Calculated properties

With r2SCAN+U+rVV10, we obtain for triclinic C4H20MnN2O10S2 (space group P-1) a N 2p orbital occupancy per atom of 3.4, a VBM-referenced center of mass of the occupied N 2p partial DOS of -7.89 eV, a H 1s orbital occupancy per atom of 0.5, a VBM-referenced center of mass of the occupied H 1s partial DOS of -7.11 eV, a Mn 3d orbital occupancy per atom of 5.2 and a VBM-referenced center of mass of the occupied Mn 3d partial DOS of -1.80 eV.

Calculations on SrPd2AlSn (space group P4/nmm) with r2SCAN yield a Pd 4d orbital occupancy per atom of 9.4, a Pd 4d-band center vs. E_F (occupied states) of -3.39 eV, an Al 3p orbital occupancy per atom of 2.2, an Al 3p-band center vs. E_F (occupied states) of -2.74 eV, a Sn 5s orbital occupancy per atom of 1.5 and a Sn 5s-band center vs. E_F (occupied states) of -7.58 eV.

Calculations on hexagonal BaCaSn (space group P63mc) with r2SCAN yield a Ba 5p orbital occupancy per atom of 6.0, a VBM-referenced center of mass of the occupied Ba 5p partial DOS of -14.01 eV, a Sn 5s orbital occupancy per atom of 1.7, a VBM-referenced center of mass of the occupied Sn 5s partial DOS of -6.43 eV, a Sn 5p orbital occupancy per atom of 4.5 and a VBM-referenced center of mass of the occupied Sn 5p partial DOS of -1.02 eV.

With r2SCAN, we obtain for Ti4V2Ga3 (space group C2/m) a Ga 4p orbital occupancy per atom of 2.6 and a Ga 4p-band center vs. E_F (occupied states) of -2.70 eV.

With r2SCAN+U, we obtain for rhombohedral YbU(BO3)2 (space group R-3) an Yb 5d orbital occupancy per atom of 0.9, an Yb 5d-band center vs. E_F (occupied states) of -6.29 eV, an Yb 4f orbital occupancy per atom of 13.5, an Yb 4f-band center vs. E_F (occupied states) of -1.10 eV, a U 6d orbital occupancy per atom of 1.2 and a U 6d-band center vs. E_F (occupied states) of -6.58 eV.

Calculations on GdOI (space group P4/nmm) with r2SCAN+rVV10 yield a Gd 5d orbital occupancy per atom of 1.4, a VBM-referenced center of mass of the occupied Gd 5d partial DOS of -2.98 eV, a Gd 4f orbital occupancy per atom of 7.1, a VBM-referenced center of mass of the occupied Gd 4f partial DOS of -3.38 eV, an O 2p orbital occupancy per atom of 4.8 and a VBM-referenced center of mass of the occupied O 2p partial DOS of -2.76 eV.

Calculations on tetragonal La4Co3Ga16 (space group P4/mmm) with r2SCAN yield a La 5d orbital occupancy per atom of 2.6, a La 5d-band center vs. E_F (occupied states) of -2.65 eV, a La 4f orbital occupancy per atom of 0.2, a La 4f-band center vs. E_F (occupied states) of -1.54 eV, a Co 3d orbital occupancy per atom of 8.0 and a Co 3d-band center vs. E_F (occupied states) of -1.49 eV.

With r2SCAN, we obtain for hexagonal Y2Zn6Ge3 (space group P-62m) a Ge 4p orbital occupancy per atom of 3.8 and a Ge 4p-band center vs. E_F (occupied states) of -3.52 eV.